Simulation summary

With GAM, we obtain for Co6 Pd1 Sn4 (P3m1, No. 156) (remark: doubtful: it includes the strain energy of another functional's geometry) a formation energy of 0.03 eV per atom.
Calculations on Ru2Ir4CoCu (C222) with HSE06 hybrid DFT (remark: doubtful) yield a formation energy of 0.09 eV per atom.
With DFT-LDA, we obtain for C1 In1 Nb1 Ta1 (P$\bar{3}$m1, No. 164) (remark: doubtful: it includes the strain energy of another functional's geometry) a formation energy of -0.50 eV per atom.
Calculations on B1 Ca1 O5 Sb1 (P3$_1$21, No. 152) with DFT (PBEsol) yield a formation energy of -2.14 eV per atom.
Calculations on C$_{18}$H$_{10}$Cl$_2$Sb$_2$ (P2$_1$/c, No. 14) with r2SCAN+D3(BJ) yield a formation energy of 0.07 eV per atom.
Calculations on Co1 Pd1 Si1 (P6$_3$/mmc, No. 194) with r2SCAN meta-GGA yield a formation energy of -0.29 eV per atom.
Calculations on SnSi2 (I4/mmm) with PET-MAD-S 1.6 (machine-learned potential) yield a formation energy of 0.60 eV per atom.
Calculations on NbMoCu2Al4 (C222) with DFT (PBEsol) (remark: doubtful: it relaxed to a cell whose proportions differ from the given one's by over 8%) yield a formation energy of -0.16 eV per atom.
Calculations on Au6 Bi1 Sn1 (Pmm2, No. 25) with DFT (PBEsol) yield a formation energy of -0.03 eV per atom.
Calculations on Ag1 Bi1 Sn1 (Cm, No. 8) with r2SCAN meta-GGA (remark: doubtful: it includes the strain energy of another functional's geometry) yield a formation energy of 0.14 eV per atom.
With PET-OMat-S+D3(BJ) (machine-learned potential), we obtain for Cu1 Ga1 Mg1 Te3 (Cm, No. 8) a formation energy of -0.37 eV per atom.
With r2SCAN meta-GGA, we obtain for Al2 Ta2 W3 (R$\bar{3}$m, No. 166) a formation energy of -0.02 eV per atom.
With DFT (PBEsol), we obtain for Al3 Co3 Li3 Nb2 Ta1 (Cc, No. 9) a formation energy of -0.19 eV per atom.
Calculations on Mg1 Na2 Se4 Sn1 (I$\bar{4}$, No. 82) with DFT (PBEsol) yield a formation energy of -0.86 eV per atom.
Calculations on Co9 Cr1 Sc2 (P4/mmm, No. 123) with DFT (PBEsol) (remark: doubtful) yield a formation energy of -0.05 eV per atom.
Calculations on RuS2 (P63/mmc) with PET-MAD-S 1.6 (machine-learned potential) (remark: doubtful: it includes the strain energy of another functional's geometry) yield a formation energy of -0.27 eV per atom. As measured, RuS2 (laurite, Pa-3) has a formation enthalpy of -47.7 kcal/mol.
Calculations on Pt3 Sb2 Zn1 (Cmcm, No. 63) with r2SCAN meta-GGA yield a formation energy of -0.46 eV per atom.
With r2SCAN meta-GGA, we obtain for Hf2 Pt1 Sb1 Ti4 (Pm, No. 6) a formation energy of -0.51 eV per atom.
Calculations on ZnSiO$_3$ (zinc metasilicate) (R3c, No. 161) with mBEEF yield a formation energy of -2.21 eV per atom. Experiment gives ZnSiO3 (phase not stated) a formation enthalpy of -1262 kJ/mol, or -2.616 eV/atom.
With r2SCAN+SOC, we obtain for C2 Sc2 Ta1 (C2/c, No. 15) a formation energy of -0.78 eV per atom.
With PET-MAD-S 1.6 (machine-learned potential), we obtain for Mg3 Pd4 Sn2 (P$\bar{3}$m1, No. 164) a formation energy of -0.61 eV per atom.
Calculations on Hf1 Ni2 Si2 Ti1 (R3m, No. 160) with r2SCAN meta-GGA yield a formation energy of -0.83 eV per atom.
Calculations on C$_5$H$_6$N$_2$S$_5$ (P$\bar{1}$, No. 2) with r2SCAN+D3(BJ) yield a formation energy of -0.04 eV per atom.
Calculations on Sb2 Sc1 (P4/nmm, No. 129) with r2SCAN meta-GGA yield a formation energy of -0.59 eV per atom.